Computed values

formula	case	theory	remark	thermodynamic charge-state transition energy (+2/+1) from the valence band top of In0.5Ga0.5As [eV]	depth of the (+2/+1) level below the In0.5Ga0.5As conduction band minimum [eV]	(+2/+1) charge transition level above the VBM of amorphous Al2O3 [eV]	(+2/+1) charge transition level below the CBM of amorphous Al2O3 [eV]	thermodynamic charge-state transition energy (+1/0) from the valence band top of In0.5Ga0.5As [eV]	depth of the (+1/0) level below the In0.5Ga0.5As conduction band minimum [eV]
In vacancy in the interfacial region between Al2O3 and the As-terminated In0.5Ga0.5As(001) substrate	in In0.5Ga0.5As, 8.4 Å off interface 2, lower face (001) of In0.5Ga0.5As terminated by As against Al2O3, bonded to 4 As	HSE	one site in one model; one charge is only metastable; the defect moves or rebonds away from this site; not converged with the cell's size; this method missed its lab check	-0.17	0.69	3.42	2.02	0.74	-0.22